[PBE] CaF2-type nickel disilicide(110), slab thickness = 3.8 Å: theoretical band gap = 0.00 eV
[PBE] hexagonal tin carbide (SnC) (space group #186), vanadium at the Sn position (site 2 of 2), 6.25% V doping, +0.8% biaxial strain in the (0001) plane: theoretical maximum bandgap in the neighbourhood of the Fermi energy = 0.690 eV, theoretical electronic gap between occupied and empty levels = 0.000 eV
[PET-OMAD-S (machine-learned potential)] monoclinic niobium diantimonide (NbSb2) (space group #12), (110) facet, slab thickness = 6.7 Å: γ_surf = 1.15 J/m2
[PBEsol] monoclinic LuO3Y (space group #12): bulk modulus K = 157 GPa
[PET-MAD-S 1.6 (machine-learned potential)] trigonal STeZn2 (space group #156): Voigt–Reuss–Hill shear modulus = 28.04 GPa, VRH-averaged elastic modulus E = 72.47 GPa, elastic stiffness c11 = 96.11 GPa, elastic stiffness c12 = 39.94 GPa, elastic stiffness c13 = 33.76 GPa, elastic stiffness c33 = 117.0 GPa
[SevenNet-l3i5 (machine-learned potential)] monoclinic InN2Sc (space group #12): volume = 12.3 Å³/atom
[AM05] cubic BaNbO6SrTi (space group #216): near-Fermi-level density of states (DOS, window half-width ≈ 0.4 eV) = 0.203 states/eV per atom, mixing enthalpy with respect to I4/m Sr2TiNbO6 and I4/m Ba2TiNbO6 = 5.123 meV per atom
[PBE] orthorhombic AlAs2In2Sb(010) (space group #44), slab thickness = 6.4 Å: E_vac − E_VBM = 4.54 eV
[PBEsol] wurtzite MgSe (space group P63mc): ω_max(Γ) of the simulation cell = 289.2 cm⁻¹
[PBEsol] Ge2SeTe (space group Cm), (010) surface, 8.1 Å film: E_vac − E_VBM = 4.74 eV
[MACE-MPA-0 (machine-learned potential)] rhombohedral CdO6Sn2Zn (space group #146): speed of sound (shear waves, polycrystal) = 2.302 km/s, Debye characteristic temperature from elastic data = 331.7 K
[r2SCAN] LiAlS2 (space group P3m1), Pb substituting for Al, 1 in 9: theoretical maximum bandgap in the neighbourhood of the Fermi energy = 2.609 eV, theoretical electronic gap between occupied and empty levels = 0.000 eV
[MACE-MPA-0 (machine-learned potential)] monoclinic PdTe4Zr (space group #12) (remark: doubtful: the cell and its end members may not have kept one structure): mixing enthalpy with respect to P-3m1 PdTe2 and P-3m1 ZrTe2 = 97.04 meV per atom
[LAK] rhombohedral CdMgSSe(11-20) (space group #160), slab thickness = 8.3 Å: theoretical band gap = 2.94 eV
[r2SCAN] chalcopyrite copper aluminum disulfide, neutral S vacancy (V_S), 32 atoms per supercell: average outward breathing displacement of the defect's nearest neighbours = 0.073 Å, displacement d_max of the most displaced host atom = 0.547 Å
[rev-vdW-DF2] CdI2-type iron(II) bromide, atomically thin sheet, layer count 2: E_vac − EF = 5.42 eV